DFT results

Crystal; Symmetry; Case; Theory; Remark; Result
Ni2Zn2SbAs; P4mm; Si substituting for As, 1 in 4; PBEsol; -; substitution energy -0.01 eV
SnPbSi2CGe3; Pm; -; PBEsol; -; "electronic density of states near the Fermi level (within about 0.4 eV) 0.176 states/eV per atom; mixing energy relative to SnSi3CGe3 and SnPb3CGe3 in the Amm2 structure 31.33 meV per atom"
WMo3S2Se6; Cm; neutral Mo vacancy (site 3 of 3), 24-atom cell, from the pure elements; PET-OMat-S+D3(BJ) (machine-learned potential); -; E_form 5.07 eV
Hf2ZrTiS2Se6; Cm; -; r2SCAN; doubtful: it includes the strain energy of another functional's geometry; E_f -1.56 eV atom⁻¹
Ge2BiSbTe5(0 1 0); Cm; 9.3 Å film; PBE; -; surface energy σ 0.17 J m-2
AgCuSn; I4/mmm; (001) surface, 19.2 Å film; PBE; -; surface energy σ 0.43 J m-2
YCuOTe; P3m1; -; MACE-MPA-0 (machine-learned potential); -; lowest Γ-point phonon frequency excluding acoustic modes (imaginary reported as negative) 66.29 cm-1
Cd2AsPO6; -; sheet; PBEsol; -; "mean nearest-neighbour (NN) spacing 1.782 Å; z_max − z_min of the atomic positions 2.866 Å; unit cell dimension a 5.371 Å; average distance d_avg from P to the 3 nearest atoms 1.555 Å; average distance d_avg from As to the 3 nearest atoms 1.740 Å"
LiH(0 0 1); Fm-3m; 16.1 Å film; rSCAN; -; surface energy σ 0.36 J m-2
WSe2; -; 2D sheet; HSE06@PBE; -; valence band maximum below the vacuum level 5.23 eV
CdHgSeTe; R3m; -; HSEsol; -; theoretical smallest direct gap 0.307 eV
ZrSiN2F2; -; slab cut parallel to the (010) plane, about 7 Å thick (on the ordered crystal's own axes), with Cl for the outermost F; HSE06@PBE; -; valence band maximum below the vacuum level 6.74 eV